DFT results

Q: What does r²SCAN+rVV10 give for B2H6 at the mono-Cl-terminated Si(111) surface, one Cl per topmost Si (adsorbed without dissociation, 0.87/nm²)?
A: The d_min(B_ads···Cl_surf), nonbonded is 3.47 Å and the largest adsorption-induced change in B-H bond length is 0.002 Å.